First-principles data

According to r²SCAN+rVV10 shifted to the HSE06 gap, Cd4TeS3 in R3m has a RI (long-wavelength limit) of 2.49, an electronic contribution to the dielectric constant of 6.18, a refractive index at a wavelength of 589 nm of 2.63, a long-wavelength birefringence of 0.033, a birefringence value (Δn) at λ = 589 nm of 0.106 and a direct optical absorption onset E_onset at 1 μm⁻¹ of 0.70 eV.
According to r²SCAN, hexagonal CaMn₆As₄ in P-6m2 has a P(EF) of 100 %.
According to r²SCAN, tetragonal LuNi₂Si₂ in I4/mmm has a lightness (L*) of 72, a redness (a*) of 6, a CIE b* of 7 and a C*ab of 9.
At the r²SCAN level, tetragonal LaSc₂Ga₃ in P4/mmm shows an absorption cross section per unit volume of a small sphere in water from 400 to 700 nm of 14 μm²/μm³ and an absorption cross section per unit volume of a small sphere in water from 700 to 1350 nm of 3.8 μm²/μm³.